DFT results

1. formation of [Al(HO2)2(H2O)4]⁺ from [Al(HO2)(H2O)5]²⁺ and HO2⁻ with release of H2O in aqueous solution, ligand, in any protonation state: peroxide: PBE0-D3(BJ)/SMD//B3LYP-D4 with 12 explicit outer waters (remark: the same calculation in ωB97M-V/SMD missed its lab check; the method's mean absolute error on like measurements is 2.2 log units) common logarithm of the equilibrium binding constant at 25 °C 2.5
2. aqueous-phase ligand substitution [Cu(H2O)6]²⁺ + HPO4²⁻ → [Cu(HPO4)(H2O)4] + 2 H2O, ligand, in any protonation state: phosphate: ωB97M-V/SMD//B3LYP-D4 with no outer waters (remark: this method missed its lab check; the method's mean absolute error on like measurements is 8.1 log units) common logarithm of the equilibrium binding constant at 25 °C 16.0, standard Gibbs energy of reaction (ΔrG°) at 25 °C -91.4 kJ/mol
3. the aqueous equilibrium [Au(H2O)4]³⁺ + C2H3N3 ⇌ [Au(C2H3N3)(H2O)3]³⁺ + H2O, ligand, in any protonation state: 1,2,4-triazole: r2SCAN-D4/SMD//B3LYP-D4 with 12 explicit outer waters (remark: the same calculation in ωB97M-V/SMD missed its lab check; the method's mean absolute error on like measurements is 1.9 log units) common logarithm of the equilibrium binding constant at 25 °C 8.0
4. the aqueous equilibrium [Au(H2O)4]³⁺ + Cl⁻ ⇌ [AuCl(H2O)3]²⁺ + H2O: LC-ωPBE-D3(BJ)/SMD//B3LYP-D4 with no outer waters (remark: the same calculation in ωB97M-V/SMD missed its lab check; the method's mean absolute error on like measurements is 8.8 log units) common logarithm of the equilibrium binding constant at 25 °C 27.3
5. formation of [Cu(C4H4NO2)(H2O)] and 3 H2O from [Cu(H2O)4]⁺ and C4H4NO2⁻ in aqueous solution, ligand, in any protonation state: succinimidate: ωB97M-V/C-PCM//B3LYP-D4 with no outer waters (remark: the same calculation in ωB97M-V/SMD missed its lab check) common logarithm of the equilibrium binding constant at 25 °C 12.9
6. reaction of [Mn(H2O)6]³⁺ with HO2⁻ in water to give [Mn(HO2)(H2O)5]²⁺ and H2O, ligand, in any protonation state: peroxide: LC-ωPBE-D3(BJ)/SMD//B3LYP-D4 with no outer waters (remark: the same calculation in ωB97M-V/SMD missed its lab check; the method's mean absolute error on like measurements is 8.8 log units; spin-contaminated) common logarithm of the equilibrium binding constant at 25 °C 33.0
7. aqueous-phase ligand substitution [Sr(H2O)9]²⁺ + HPO4²⁻ → [Sr(HPO4)(H2O)7] + 2 H2O, ligand, in any protonation state: phosphate: ωB97M-V/SMD//B3LYP-D4 with no outer waters (remark: this method missed its lab check; the method's mean absolute error on like measurements is 8.1 log units) common logarithm of the equilibrium binding constant at 25 °C 7.7, standard Gibbs energy of reaction (ΔrG°) at 25 °C -44.0 kJ/mol
8. the aqueous equilibrium [Zn(H2O)6]²⁺ + HO2⁻ ⇌ [Zn(HO2)(H2O)5]⁺ + H2O, ligand, in any protonation state: peroxide: ωB97M-V/SMD//B3LYP-D4 with 12 explicit outer waters plus a DLPNO-CCSD(T) correction found without them (remark: the same calculation in ωB97M-V/SMD missed its lab check; the method's mean absolute error on like measurements is 2.3 log units) common logarithm of the equilibrium binding constant at 25 °C 5.2